optB88-vdW predicts that Br substituting for Te in kotulskite (PdTe) (P63/mmc) (1 in 16) (remark: doubtful: it includes the strain energy of another functional's geometry) has an energy of substitution of -0.05 eV.
DFT-PBEsol gives P_C (site 2 of 3) in C3Ge7Sn2 (Cm) (site fraction 1/9) (remark: doubtful: it relaxed to a cell whose proportions differ from the given one's by over 8%) a mean density of states in a window of roughly ±0.4 eV centred on E_F of 0.111 states/eV per atom.
DFT-r2SCAN gives N substituting for C in Ti4In2CO (P-3m1) (1 in 4) a lattice parameter a of 3.095 Å, a lattice constant c of 14.08 Å, a ⟨d_NN⟩ (dopant site, 6-fold coordination) of 2.097 Å and a volumetric strain based on volume per atom of -0.633 %.
DFT-PBEsol gives CoCu2Pt(100) surface (I-4m2) (5.5 Å thick) a mean density of states in a window of roughly ±0.2 eV centred on E_F of 1.155 states/eV per atom, a spin polarization around the Fermi energy of -67.75 % and a maximum site-projected spin moment of 1.902 μB.
DFT-r2SCAN gives the (010) surface of Ag2NiGaF8 (Cmmm) (7.4 Å film) a mean density of states in a window of roughly ±0.2 eV centred on E_F of 0.290 states/eV per atom, a spin polarization around the Fermi energy of 83.10 % and a maximum site-projected spin moment of 1.527 μB.
MS1 predicts that InN3Sc4 (P63/mmc) has a mean density of states in a window of roughly ±0.4 eV centred on E_F of 0.240 states/eV per atom.
DFT-PBEsol predicts that Al_Mn (q = 0) (next to 8 Al and 6 Mn) in Al4FeMn3 (P4/mmm) (cell size N_atoms = 32) has an average outward breathing displacement of the defect's nearest neighbours of 0.046 Å and a largest displacement of a host atom of 0.078 Å.
DFT-HSE06 gives the (100) surface of Fe4ZnGa (C2/m) (3.5 Å film) a mean density of states in a window of roughly ±0.2 eV centred on E_F of 0.296 states/eV per atom, a spin polarization around the Fermi energy of 37.30 % and a maximum site-projected spin moment of 3.147 μB.
rMS-RPBEl predicts that a vanadium dopant on a Zr site in WC-type TeZr (site fraction 1/18) has a mean density of states in a window of roughly ±0.4 eV centred on E_F of 0.334 states/eV per atom, a spin polarization around the Fermi energy of 20.20 %, a total magnetization of the cell of 1.422 μB and a maximum site-projected spin moment of 2.250 μB.
GFN1-xTB (tight binding) gives S3W2 (P21/m) a volume of 17.1 Å^3/atom.
DFT-HSE06 gives As substituting for Ge (site 1 of 6) in Ge11Si (C2) (1 in 44) (remark: doubtful) an energy of substitution of 0.84 eV.
DFT (LDA) predicts that S_i (q = 0) in MgS4Y2 (Cmc21) (42 atoms per supercell, pure elements as reference) (remark: doubtful: it includes the strain energy of another functional's geometry) has an energy of formation of 0.59 eV.